DFT results

1. Sc2GaAlO6 (P2_1/c): HSE06+D3 heat of formation -3.20 eV atom⁻¹
2. SrLaMgSbO6 (Pc): DFT (r2SCAN) heat of formation -2.86 eV atom⁻¹
3. In2Se3 (R-3c): r2SCAN+rVV10 heat of formation -0.65 eV atom⁻¹ [observed: In2Se3 (SOL-A): formation enthalpy = -78 kcal/mol (298 K)]
4. Ta3Te2 (C2/m): r2SCAN+rVV10 heat of formation -0.25 eV atom⁻¹
5. Ag8MnGa6GeO8S8 (P1): r2SCANh heat of formation -1.00 eV atom⁻¹
6. CuGa5S8 (P-42m): r2SCAN+rVV10 heat of formation -0.79 eV atom⁻¹
7. Nb2CSe2 (R-3m): r2SCAN+rVV10 heat of formation -0.89 eV atom⁻¹
8. TlMgB5O10 (P2_1/c): DFT (r2SCAN) heat of formation -2.38 eV atom⁻¹
9. CsLiZn12Al2 (Amm2): r2SCAN+rVV10 heat of formation -0.03 eV atom⁻¹
10. Ca3FeScSi3O12 (Ia-3): r2SCAN+U heat of formation -3.26 eV atom⁻¹
11. Ra2Ba2O(O2)3 (P2/m): r2SCAN+rVV10 heat of formation -2.21 eV atom⁻¹
12. BaAcSiO3N (Pnma): DFT (r2SCAN) heat of formation -2.88 eV atom⁻¹
13. Y3ZrN4 (Cmmm): r2SCAN+rVV10 heat of formation -2.05 eV atom⁻¹
14. CaMg2Te3 (P6_3/mmc): r2SCAN+rVV10 heat of formation -1.29 eV atom⁻¹
15. LiPa3O8 (Pm-3m): DFT (r2SCAN) heat of formation -3.70 eV atom⁻¹
16. Fe2Au (I4/mmm): DFT (r2SCAN) heat of formation 0.09 eV atom⁻¹